{"formula": "Rh2IrZn", "sg": "P4/mmm", "xc": "r2SCAN", "formation energy per atom [eV atom⁻¹]": -0.19}
{"formula": "PdTi3S6", "sg": "P-31c", "xc": "r2SCAN", "formation energy per atom [eV atom⁻¹]": -1.38}